1. α-cristobalite SiO2(101) terminated by 4.9 non-geminal single silanol groups per nm², reaction O-H* + SbCl3 → O-SbCl2* + HCl (first ligand exchange), 1.63 nm² slab cell: transition-state theory on ωB97M-V//r2SCAN+rVV10 with a CCSD(T) cluster correction (remark: r2SCAN+rVV10 missed its lab check on barriers; the products lie above the transition state) log10[k(300 °C)/s⁻¹], starting from the adsorbed state 5.9, log10[k(400 °C)/s⁻¹], starting from the adsorbed state 6.7